[MACE-MPA-0 (machine-learned potential)] monoclinic CoFeTi₆ in C2/m: formation energy referenced to the Immm phases of Ti₃Fe and Ti₃Co = 5.025 meV atom⁻¹